Calculations on cubic TiNiGe (No. 216) (lattice fixed to that of TiNiSn) with SCAN yield a maximum local spin moment of 0.000 μB. With DFT-PBEsol, we obtain for cubic ScNiBi (No. 216) (lattice fixed to that of YNiBi) a maximum local spin moment of 0.000 μB.